We ran r²SCAN+rVV10 on tetragonal RbTlSe₂ in I-42d, No. 122 and found that its calculated bandgap energy is 0.80 eV.

When tetragonal BaAgSF in P4/nmm, No. 129 is calculated with DD-r²SCANH with spin-orbit coupling, the calculated bandgap energy is 3.26 eV.